Computed values

rhombohedral ordered Ga0.5Al0.5N (R3m), R3m ordered phase, 25% dissimilar pairs
functional: DFT-PBE
energy relative to the Pm order: 2.136 meV/atom